Calculated properties

Compound  Space group  Method  Remark  Result
PbTa<sub>2</sub>S<sub>2</sub>  No. 164  r2SCAN+rVV10  -  heat of formation -0.74 eV per atom
RbInTe<sub>2</sub>  No. 140  r²SCAN  -  D<sub>calc</sub> 5.06 g/cm^3; decomposition energy (negative if stable) -67 meV/atom; atomisation energy per atom 2.83 eV per atom
CdCo<sub>4</sub>VO<sub>8</sub>  No. 8  r2SCAN+U  -  cell volume per atom 10.3 A^3/atom
Sm<sub>2</sub>ZrN<sub>3</sub>  No. 164  PBE  -  bulk modulus K 179 GPa
La<sub>3</sub>HfBi<sub>5</sub>  No. 193  r2SCAN+rVV10  -  D<sub>calc</sub> 10.04 g/cm^3; decomposition energy (negative if stable) -50 meV/atom; atomisation energy per atom 4.56 eV per atom; density of states at the Fermi level 0.34 per eV per atom
Mn<sub>6</sub>GaSn  No. 187  r²SCAN  -  D<sub>calc</sub> 6.88 g/cm^3; atomisation energy per atom 3.26 eV per atom; density of states at the Fermi level 0.66 per eV per atom
YHf<sub>4</sub>OsAu<sub>4</sub>  No. 83  PBE  -  D<sub>calc</sub> 14.88 g/cm^3; decomposition energy (negative if stable) 84 meV/atom; atomisation energy per atom 5.60 eV per atom; density of states at the Fermi level 0.78 per eV per atom
HoCrO<sub>4</sub>  No. 141  r2SCAN+U  -  specific capacity Q at full Li insertion 47 mAh/g; average Li insertion potential 2.48 V
V<sub>2</sub>FePt<sub>3</sub>  No. 65  r²SCAN  -  net magnetization 0.00 μB/atom
PtBrCl  Pmn21  r2SCAN+rVV10  -  net magnetization 0.00 μB/atom
LaPd<sub>4</sub>Sb<sub>12</sub>  No. 204  r²SCAN  -  D<sub>calc</sub> 7.68 g/cm^3; decomposition energy (negative if stable) 90 meV/atom; atomisation energy per atom 3.33 eV per atom; density of states at the Fermi level 0.66 per eV per atom
LiBe(CO<sub>3</sub>)F  No. 146  HSE06  -  calculated bandgap energy 8.13 eV
CsAu<sub>4</sub>Sb<sub>2</sub>  No. 55  r2SCAN+rVV10  -  D<sub>calc</sub> 10.24 g/cm^3; decomposition energy (negative if stable) 48 meV/atom; atomisation energy per atom 3.29 eV per atom; density of states at the Fermi level 0.32 per eV per atom
CaBiCl2  R-3m  r2SCAN+rVV10  -  D<sub>calc</sub> 4.26 g/cm^3; decomposition energy (negative if stable) 64 meV/atom; atomisation energy per atom 3.89 eV per atom
KBS<sub>2</sub>  No. 167  HSE06  -  calculated bandgap energy 3.76 eV
FeRhO<sub>3</sub>  No. 148  r2SCAN+U  -  heat of formation -1.30 eV per atom
FeZnGe  No. 129  r2SCAN+rVV10  -  calculated bandgap energy 0.00 eV
Sr2HfTiO6  P21/c  r2SCAN+U  -  heat of formation -3.59 eV per atom
Gd<sub>2</sub>Th<sub>5</sub>O<sub>13</sub>  No. 1  r²SCAN  -  largest atomic magnetic moment 6.88 μB
Na<sub>3</sub>Sm<sub>2</sub>Ru<sub>3</sub>O<sub>12</sub>  No. 2  HSE06  4f moments left out  net magnetization 0.15 μB/atom
Mg<sub>3</sub>Sn<sub>13</sub>  No. 229  PBE  -  D<sub>calc</sub> 6.27 g/cm^3; decomposition energy (negative if stable) 53 meV/atom; atomisation energy per atom 2.86 eV per atom; density of states at the Fermi level 0.38 per eV per atom
MnWN<sub>2</sub>  No. 194  r²SCAN  -  cell volume per atom 10.1 A^3/atom
Ca<sub>2</sub>Rh<sub>3</sub>Si  No. 166  r²SCAN  -  net magnetization 0.00 μB/atom
MnPt<sub>3</sub>Zn<sub>2</sub>  No. 123  PBE  -  cell volume per atom 14.6 A^3/atom